r²SCAN+rVV10 predicts that a surface O atom (bonded to 2 Al, and to Mg of the adsorbate; level with the adsorbate-free surface's top heavy atom) beside the adsorbed product of the step O-H* + MgCp2 → O-Mg(C5H5)* + CpH on hydroxylated α-Al₂O₃(0001) (15.3 bridging OH/nm²) (surface coverage 0.73 nm⁻²) (remark: the product may have lower forms) has a min. O-Al bond distance of 1.75 Å, a maximum O–Al bond length of 1.82 Å and a r(O_surf–Mg_ads) of 1.88 Å.